DFT results

- transition state of the gas-phase protolysis Ti(CH3)2Cp2 + N2H4 → Ti(NH2NH)(CH3)2Cp + CpH, S = 0 pathway: ωB97X-D3(BJ) H-C distance (forming bond) 1.44 Å, H-C Mayer bond order (forming bond) 0.53
- the reactant complex of the gas-phase protolysis Al(CH3CH(CH3)O)(CH3)F + HF → Al(CH3CH(CH3)O)F2 + CH4, singlet: ωB97X-D3(BJ) H-C distance (bond that the reaction forms) 3.49 Å, H-C Mayer bond order (bond that the reaction forms) 0.00
- intermediate in the gas-phase protonolysis reaction Pt(CH2CHCH2)2 + HI → Pt(CH2CHCH2)I + CH3CHCH2, singlet state, reacting bonds present: old Pt–C and new Pt–I only: ωB97X-D3(BJ) H-C distance (bond that the reaction forms) 2.53 Å, H-C Mayer bond order (bond that the reaction forms) 0.05
- TS of the protolysis Zn(C2H5)2(g) + H2O2(g) → Zn(C2H5)(OOH)(g) + C2H6(g), S = 0 pathway: ωB97X-D3(BJ) H-C distance (forming bond) 1.38 Å, H-C Mayer bond order (forming bond) 0.46
- TS of the protolysis Si(CH3)(OCH3)3(g) + CH3OH(g) → Si(OCH3)4(g) + CH4(g), S = 0 pathway: ωB97X-D3(BJ) H-C distance (forming bond) 1.35 Å, H-C Mayer bond order (forming bond) 0.47